Compound  Space group  Case  Method  Remark  E$_b$ of interstitial H to the vacancy (no ZPE, E$_b$ > 0 for attraction) [eV]  E$_{bind}$(H_i–vacancy) incl. ZPE (attraction positive) [eV]
Ti$_2$CN  I4$_1$/amd, No. 141  H bound to the Ti vacancy, H adjacent to 1 C  r²SCAN  not checked against measurements  1.92  1.99